Calculated properties

| crystal | symmetry | theory | lowest zone-center optical phonon frequency (negative if imaginary) [cm⁻¹] | relative permittivity εr (electronic contribution, averaged over directions) | n_avg (long-wavelength limit, mean over directions) |
|---|---|---|---|---|---|
| HfGe2TiO8 | C2/m, No. 12 | GGA-PBEsol | 94.64 | 5.309 | 2.304 |